SevenNet-0 (machine-learned potential) predicts that CrWB2 [I41md] has a ΔE_mix vs. I41/amd CrB and I41/amd WB of 5.296 meV per atom.